Formula & System & Method & Remark & Highest harmonic wavenumber of H [cm-1] & H Bader charge [e] \\
\hline
hydrogen interstitial (H_i) in low-density amorphous InGaZnO4, density 5.24 g/cc & H bound to a pair of Zn atoms at distances of 1.59 and 1.71 Å, q = -1, no O closer to H than the one at 2.67 Å & r²SCAN & a learned potential made the glass; this method's wavenumbers just missed their lab check & 1778 & -0.41 \\